amorphous InGaZnO4, O atom (neighbours Ga at 1.83 Å (which has 3 O), Zn at 1.91 Å (4 O), Zn at 1.97 Å (4 O); 3.16 Å from the defect) at an O vacancy holding one H (charge 0; as H on metal; the missing O was bonded to 1 Ga and 2 Zn; nearest metals Ga at 1.9 Å, Zn at 1.9 Å, Zn at 2.2 Å, Zn at 3.4 Å and Ga at 3.8 Å) / LAK on r2SCAN geometries (remark: not checked against measurements; a learned potential made the glass; it may ionize in a larger cell; this form is never the stable one in HSE06) / isotropic ¹⁷O hyperfine coupling -87.0 MHz / principal ¹⁷O hyperfine value (smallest in size) -78.0 MHz / principal ¹⁷O hyperfine value (middle in size) -78.0 MHz / principal ¹⁷O hyperfine value (largest in size) -107 MHz
polar orthorhombic (Pca21) HfO2 with Mg on 3.12% of the cation sites and W on 3.12% of the cation sites, stress-free, one quasi-random Hf30MgWO64 cell, lowest unconstrained path found for polarization reversal in 32 formula units / r2SCAN+rVV10 / volume per cation site (at the transition state) 32.74 Å³ / calculated band gap (at the transition state) 2.8 eV
beta-Si3N4 (space group P63/m), B on Si's site next to Si on N's site, on the N site with 3 Si neighbours at a mean 1.73 Å, net spin 1 μB at charge -1 and 0 μB at charge -2, in a metastable form at charge -2 / r²SCAN (remark: one charge is never the lowest (negative U); the same atoms are lower as another defect; such barriers missed their lab check, and real ones can be far lower) / classical capture barrier from the configuration-coordinate curves (electron capture at charge -1) 0.00 eV / Marcus capture barrier (electron capture at charge -1) 0.00 eV
H-terminated Si(001)-(2×1), neutral Al atom on Si's site, 2.36 nm² cell / r2SCAN+rVV10 (remark: a state is metallic, and so sensitive to the k-mesh) / Hirshfeld charge of the Al atom (in the second atomic layer) 0.06 e / Hirshfeld charge of the Al atom (in the fourth atomic layer (between the dimer rows)) 0.05 e / Hirshfeld charge of the Al atom (in the ninth atomic layer) 0.05 e
a-SiO₂ surface at a coverage of 4.1 OH/nm², band of the O-C stretch of CH3 bonded to O (mixed with the Si-O stretch of O bonded to C and Si; the higher in wavenumber of 2 such; one mode per cell) at the reacting site after the step O-H* + SiPh(OMe)3 → O-SiPh(OMe)2* + MeOH, 1.5 nm² cell / GGA-PBEsol (remark: one small patch, and a learned potential made the glass; the product may have lower forms) / mean length of the stretching bonds 1.423 Å
layered hexagonal GaN co-doped with 4.17 cat% Li and 4.17 cat% Ta, held flat, stress-free, one quasi-random Ga44Li2Ta2N48 cell / GGA-PBEsol (remark: not checked against measurements) / energy relative to the wurtzite phase 364.7 meV per formula unit
amorphous In-Ga-Zn-O (In:Ga:Zn = 1:2:1), O atom (bonded to 2 In and 1 Ga; 2.89 Å from the defect) at interstitial H (charge -1; as a hydroxyl; nearest metals In at 2.7 Å, In at 2.9 Å, Ga at 3.1 Å, Ga at 3.2 Å and In at 3.2 Å) / HSE06 on r2SCAN geometries (remark: such values missed their lab check; a learned potential made the glass; metals trap two of the electrons, and in HSE06 such forms are almost never as stable as charge +1; includes a lasting rearrangement of the glass) / quadrupole coupling C_Q of ¹⁷O 5.82 MHz
SiI₂CH₃* → SiICH₃* + I* elementary reaction on Si-terminated ZrSi₂ ((021) facet, axes c < a < b) / optB88-vdW//rev-vdW-DF2 (remark: not checked against measurements) / reaction energy (each species adsorbed separately) -0.74 eV
reactant complex of the gas-phase ligand exchange Sc(Me-amd)Cp2 + AlH3 → ScHCp2 + AlH2(Me-amd), singlet; Me-amd: N,N'-dimethylacetamidinate / ωB97X-D3(BJ) / Sc-N distance (bond that the reaction breaks) 2.21 Å / Sc-N Mayer bond order (bond that the reaction breaks) 0.92 / Al-H distance (bond that the reaction breaks) 1.60 Å / Al-H Mayer bond order (bond that the reaction breaks) 0.94 / Sc-H distance (bond that the reaction forms) 3.88 Å / Sc-H Mayer bond order (bond that the reaction forms) 0.00
cleavage of hydrogen from surface-bound SiH₂F₂, with SiHF₂ and H both staying adsorbed, on Mo₅Si₃(110) terminated by silicon / rev-vdW-DF2 (remark: the barrier may be too low, as DFT didn't follow the whole path; it probably has a faster way to split) / Si-H distance in the transition state (breaking bond) 2.00 Å / magnitude of the transition state's imaginary frequency (rigid slab) 25 cm-1 / net Bader charge on the adsorbate in the transition state -0.54 e / zero-point correction to the forward barrier -0.04 eV
diamond cubic Si (space group Fd-3m, no. 227), complex formed by a substitutional N impurity and a substitutional Pt impurity (NSi–PtSi), net spin 0 μB at charge +1 and 1 μB at charge 0 / HISS + one-dimensional multiphonon theory with HSE06 coupling (remark: one charge is never the lowest (negative U); from an extrapolated curve; other routes probably dominate; such values missed their lab check badly, and real capture can be far faster) / direct multiphonon capture cross-section at 300 K (electron capture at charge +1) 3e-23 cm²
CuAl₂ (space group I4/mcm, no. 140), C16 structure, in shear on (110) along [001], other stresses relaxed / GGA-PBEsol (remark: past the first instability in r2SCAN) / true shear stress (at 24.5% shear strain) 7.89 GPa / true shear stress (at 25.4% shear strain) 7.94 GPa / true shear stress (at 26.2% shear strain) 8.00 GPa / true shear stress (at 28% shear strain) 8.27 GPa / true shear stress (at 31.5% shear strain) 8.96 GPa / true shear stress (at 35% shear strain) 9.43 GPa